Calculated properties

LiYSiO4 [Pna21, No. 33] / DFT-r2SCAN / magnetic moment 0.00 μB/atom
YBr3Cl6 [R-3, No. 148] / r²SCAN+rVV10 / magnetic moment 0.00 μB/atom